DFT results

Formula, System, Method, Remark, Interatomic distance between bonded Cl and Si atoms [Å], Height relative to the topmost heavy atom of the surface before adsorption [Å]
bare amorphous Al2O3, "Cl atom (bonded to Si) of intact adsorbed SiH2Cl2, coverage 0.90 per nm²", r²SCAN+rVV10, "one small patch, and a learned potential made the glass; at best metastable, as a reacted form is lower", 2.03, 3.7
bare wurtzite ZnO(10-10), "Cl atom (in Cl3Si; bonded to Si; one of 2 alike) of the adsorbed product of the step SiCl3* → SiCl2* + Cl* (earlier: Si2Cl6 dissociates at its bond to SiCl3; SiCl3 = trichlorosilyl), coverage 0.75 per nm²", r²SCAN+rVV10, the product may have lower forms, 2.05, 3.4
bare AlN(10-10) surface, "Cl atom (bonded to Si; one of 4 alike) of intact adsorbed Si2Cl6, coverage 1.08 per nm²", r²SCAN+rVV10, "at best metastable, as a reacted form is lower", 2.04, 5.2
"(OH + H)/Ge(100)-(2×1) (one pair per dimer, all OH on one side of the row)", "Cl atom (in Cl2HSi; bonded to Si; one of 2 alike) of reacted SiH2Cl2 (split into Cl2H2OSi (with OH from the slab, with no bond to the surface) and H (on Ge)), coverage 0.78 per nm²", r²SCAN+rVV10, other products may be lower, 2.05, 2.1